[SG4] intermetallic Pt2MgGa2 [Cm] (remark: doubtful: it includes the strain energy of another functional's geometry): energy of mixing from Pt2Mg3 and Pt2Ga3 in the P-3m1 structure = -55.62 meV/atom